| formula | system | functional | remark | result |
|---|---|---|---|---|
| amorphous SiO2 with 4.1 OH per nm² | reaction [C5H13O2Si]* + Ru(tmm)(CO)3 → [C5H13O2Si]Ru(tmm)(CO)2* + CO (Ru(tmm)(CO)3 = tricarbonyl(trimethylenemethane)ruthenium) at a full inhibitor layer of trimethoxy(propyl)silane (bound by Si(nPr)(OMe)3 + H* → SiC5H13O2* + CH4O; 2.8 per nm²), less one molecule per cell,, 1.45 nm² cell | optB88-vdW//r2SCAN+rVV10 | not checked against measurements; an unconfirmed saddle; one patch of a glass that a learned potential made; the slab has a lower form | transition-state energy (relative to the separated reactants) 1.04 eV; activation barrier (from the adsorbed state) 2.13 eV |
| bare ruthenium(0001) | reaction [C5H6O2]H* + Ti(NMe2)4 → [C5H6O2]Ti(NMe2)3* + HNMe2 (Ti(NMe2)4 = tetrakis(dimethylamido)titanium) at a full inhibitor layer of acetylacetone (enol) (bound by Hacac → C5H7O2* + ½ H2; 2.5 per nm²), 1.57 nm² cell | optB88-vdW//r2SCAN+rVV10 | not checked against measurements | transition-state energy (relative to the separated reactants) -0.42 eV; activation barrier (from the adsorbed state) 0.70 eV; reaction energy (from the separated reactants to the adsorbed products) -1.12 eV; reaction energy (from the separated reactants to the separated products) -0.74 eV |
| amorphous Si₃N₄ film surface with NH₂ and NH site densities of 4.3 and 4.3 nm⁻², respectively | reaction [C5HF6O2]* + MoO2Cl2 → Cl* + [C5HF6O2]MoO2Cl at a full inhibitor layer of hexafluoroacetylacetone (enol) (bound by Hhfac + NH2* → C5HO2F6* + NH3; 1.7 per nm²), less one molecule per cell,, 1.16 nm² cell | optB88-vdW//r2SCAN+rVV10 | not checked against measurements; its edge-sharing tetrahedra may be unusually reactive; one patch of a glass that a learned potential made; the slab has a lower form | transition-state energy (relative to the separated reactants) 1.17 eV; activation barrier (from the adsorbed state) 2.38 eV; reaction energy (from the separated reactants to the adsorbed products) -0.34 eV; reaction energy (from the separated reactants to the separated products) 0.63 eV |
| bare W(110) | reaction HfCl4 → HfCl3* + Cl* at a full inhibitor layer of hexafluoroacetylacetone (enol) (bound by Hhfac → C5HO2F6* + ½ H2; 2.0 per nm²), 1.48 nm² cell | r2SCAN+rVV10 | not checked against measurements; an unconfirmed saddle | transition-state energy (relative to the separated reactants) -1.56 eV; shift of the transition-state energy by the inhibitor (inhibited less uninhibited surface, each at its best site) 1.46 eV |